Within PBEsol, CdZn5Te6 [R3m] is found to have a bulk modulus of 48 GPa.